Computed values

With DFT-r2SCAN, we obtain for Gd3GaO6 (space group Cmc21, no. 36) a density of 7.64 g cm⁻³, a decomposition energy (negative if stable) of -9 meV atom⁻¹ and a cohesive energy per atom of 6.54 eV/atom.

Calculations on B20 TcSi with DFT-r2SCAN yield a total magnetic moment per atom of 0.00 Bohr magnetons per atom.

Calculations on Mg4ZnS5 (space group R3m, no. 160) with DFT-r2SCAN yield a bulk modulus K of 63 GPa.

Experiment gives C (Fd-3m) a hole mass of 1.1 m_e (diamond, single crystal, 1e+16 carriers per cm³, 300 K, type IIb, p-type, optical) and an electron mass of 0.386 m_e (diamond, single crystal, conductivity, time-resolved cyclotron resonance). With a calculation of effective masses (r2SCAN on HSE06's structure, without spin-orbit coupling), we obtain for cubic diamond (C) a DOS effective mass of electrons m_de of 1.63 m₀, a density of states effective mass of holes m_dh of 1.25 m₀, an average hole effective mass of 0.42 m₀, a smallest vertical gap to the next band up among states near the conduction band edge of 1.86 eV, a minimum directional electron effective mass of 0.39 m₀ and a heaviest principal electron mass of 0.39 m₀.

With r2SCAN+rVV10, we obtain for NaZn4As3 (10-17) (space group R-3m, no. 166) an E_surf of 0.60 J/m2.

Calculations on Ge2Te3 (space group P-31m, no. 162) with r2SCAN+rVV10 yield a shear modulus of 14 GPa and a tensile modulus of 36 GPa.

With DFT-HSE06, we obtain for spinel CoMn2O4 (temperature: 300) a 4ph share of the total scattering rate of heat-carrying phonons at room temperature (HSE06 phonon BTE) of 5.8 % and a HSE06 BTE mean free path Λ_50 at 50% thermal conductivity accumulation at room temperature of 110.4 nm.

Calculations on InGa3O6 (space group Cm, no. 8) with Meep, on r2SCAN with the gap of HSE06 yield a WGP extinction ratio at λ = 193 nm of 8.9 dB and a WGP transmittance T at λ = 193 nm of 58 %.

Calculations on K3GaO3 (space group C2/m, no. 12) with DFT-HSE06 yield a computed smallest direct gap of 4.33 eV and a computed E_g (with SOC) of 4.33 eV.

Calculations on BaGd2S4 (space group Pnma, no. 62) with DFT-r2SCAN (remark: the magnetic order is undecided) yield a largest local moment of 6.96 Bohr magnetons, a magnetisation μ_0M of 0.00 T and a min(E_non-FM) − E_FM of -1 meV per magnetic atom.

Calculations on Mg2VWO6 (space group P1) with r2SCAN+U yield a density of 5.99 g cm⁻³ and a decomposition energy (negative if stable) of 63 meV atom⁻¹.

Calculations on the (21-30) surface of Sc6OsBi2 (space group P-62m) with DFT-r2SCAN yield an E_surf of 1.00 J/m2.

With Meep, on r2SCAN, we obtain for MnFeGa2 (space group P4/mmm) a wire grid polarizer contrast ratio at 365 nm of 41.2 dB and a WGP transmittance at 365 nm of 63 %.

Calculations on AgV2O6 (space group P-1, no. 2) with DFT-r2SCAN yield a total magnetic moment per atom of 0.00 Bohr magnetons per atom.

Calculations on Y2HfO5 (space group Pnma, no. 62) with DFT-r2SCAN yield a shear modulus of 107 GPa and a tensile modulus of 272 GPa.

Calculations on Pb3GeO5 (space group P21, no. 4) with DFT-HSE06 yield a computed smallest direct gap of 3.48 eV, a density of 7.97 g cm⁻³ and a decomposition energy (negative if stable) of 4 meV atom⁻¹.

In the lab, LiNbO3 (R3c) shows a thermal conductivity of 4.5 W/(m K) (single crystal, in the basal plane, 300 K) and a thermal conductivity of 4.4 W/(m K) (single crystal, along c, 300 K). Calculations on ilmenite LiNbO3 with DFT-r2SCAN yield an a-axis lattice thermal conductivity at room temperature (r2SCAN, phonon BTE) of 3.21 W m⁻¹ K⁻¹, a BTE-calculated b-direction phonon thermal conductivity κ_ph at room temperature in r2SCAN of 3.21 W m⁻¹ K⁻¹, a c-axis κ_lat at room temperature from first-principles Boltzmann transport (r²SCAN) of 2.36 W m⁻¹ K⁻¹, a phonon mean free path at 50% cumulative lattice thermal conductivity at room temperature (BTE, r2SCAN) of 8.9 nm, a directionally averaged lattice thermal conductivity κ_l at room temperature for a monoisotopic composition (Peierls–Boltzmann equation, r2SCAN) of 2.93 W m⁻¹ K⁻¹ and a four-phonon scattering rate of heat-carrying phonons normalized to their total rate at room temperature (Boltzmann equation, r2SCAN functional) of 16.1 %.

Calculations on LiSrYS3 (space group Cmcm) with DFT-HSE06 yield a computed smallest direct gap of 3.01 eV.

Calculations on Tl2Ca3I8 (space group R-3m, no. 166) with r2SCAN+rVV10 yield a total magnetic moment per atom of 0.00 Bohr magnetons per atom.

Calculations on HfZrTi2Sb2 (space group I4mm, no. 107) with r2SCAN, from the optical spectrum yield a plasma frequency of the Drude term of 2.17 eV.

Calculations on defect chalcopyrite ZnGa2S4 with HSE06+D3 yield a total magnetic moment per atom of 0.00 Bohr magnetons per atom.

Calculations on Mn3Ga2Al2 (space group I4/mmm) with time-dependent r2SCAN yield an energy loss at the strongest EEL peak by time-dependent density functional theory of 17.2 eV.

With r2SCAN+rVV10, we obtain for Ag2ZnGeS4 (space group I-42m) a r2SCAN Boltzmann-transport lattice thermal conductivity κ_l along the best-conducting direction at room temperature of 1.31 W m⁻¹ K⁻¹.

With a model fitted to full electron-phonon transport (PBEsol, on bands fitted to HSE06's, with spin-orbit coupling), we obtain for MgZnTeSe (space group R3m, no. 160) (carriers: electrons) an optimized power factor S²σ for electron doping (directional mean, model calibrated on full matrix elements) of 5.3 μW/(cm K²).